Computed values

Task: estimate the PBEsol ΔSCF on r²SCAN+rVV10 geometries result for a surface Mo atom (bonded to 10 Mo, and to Mo and Cl of the adsorbate; 0.1 Å above the adsorbate-free surface's top heavy atom; one of 2 alike) beside reacted MoOCl4 (split into ClMoO (on Mo) and 3 × Cl (on Mo)) on bare Mo(110) (coverage 0.89 per nm²) (remark: its lab check passed, but had no case like this; other products may be lower).
Answer: Mo 3d5/2 XPS peak position on a Fermi-referenced binding-energy scale calibrated with one measured line 227.83 eV and Mo 3d5/2 binding energy shift relative to the substrate peak -0.07 eV